Calculated properties

Crystal & Symmetry & Case & Method & Remark & Result \\
\hline
TlSbF6 & R-3 & - & hybrid DFT (HSE06) & without LO-TO splitting & highest optical phonon frequency at Γ 638 cm-1 \\
rock-salt CdS & - & +2% biaxial strain in the (111) plane & TM & - & strain energy 5.553 meV atom⁻¹; average in-plane stress (tensile positive) 2.376 GPa \\
trigonal Rb$_{2}$LiIrI$_{6}$ & P$\bar{3}$m1 & at 2 GPa & MS2 & - & calculated E$_{g}$ (direct) 1.606 eV \\
cubic LiNbRhGa & F$\bar{4}$3m & - & HSE12s & - & calculated bandgap energy 0.99 eV \\
trigonal Hg$_{8}$SeTe$_{7}$ & P3m1 & - & rVV10 & doubtful: it includes the strain energy of another functional's geometry & formation energy per atom -0.03 eV per atom \\
orthorhombic RbNbSe$_{3}$ & Cmc2$_{1}$ & +2% biaxial strain in the (001) plane, other dimensions held & DFT (PBEsol) & - & strain energy 2.762 meV atom⁻¹; average in-plane stress (tensile positive) 0.743 GPa \\
ScGeSe3 & Cmc21 & - & rev-vdW-DF2 & - & N(E) within ~0.2 eV of E$_{F}$ 0.275 states/eV per atom \\
monoclinic InGaB$_{2}$As$_{3}$Sb & Cm & - & DFT-LDA & - & average volume per atom 19.5 A^3/atom \\
tetragonal Sc$_{3}$Ru$_{2}$Ir & P4/mmm & on the lattice of Sc3Ru2Ni & DFT (r2SCAN) & doubtful & polarization-averaged intraband plasma energy 6.574 eV; in-plane Drude plasma frequency 6.519 eV \\
rhombohedral BaGa & R$\bar{3}$m & - & DFT-LDA & without LO-TO splitting & highest optical phonon frequency at Γ 223 cm-1 \\
In2AlP3 & Cm & - & DFT (PBEsol) & without LO-TO splitting & highest optical phonon frequency at Γ 394 cm-1 \\
tetragonal Fe$_{2}$RuZn$_{3}$ & P4/mmm & - & DFT (r2SCAN) & without LO-TO splitting & highest optical phonon frequency at Γ 253 cm-1 \\
monoclinic TaW$_{2}$S$_{4}$ & C2/m & - & DFT (PBEsol) & - & formation energy per atom -0.70 eV per atom \\
tetragonal AgAuIn$_{2}$Se$_{4}$ & I$\bar{4}$ & - & SCAN+rVV10 & - & calculated bandgap energy 0.00 eV \\
tetragonal Pt$_{2}$CdCu & P4mm & - & r²SCAN-L & - & average volume per atom 15.7 A^3/atom \\
tetragonal zircon BiVO$_{4}$ & - & - & mBJ & - & calculated bandgap energy 2.99 eV \\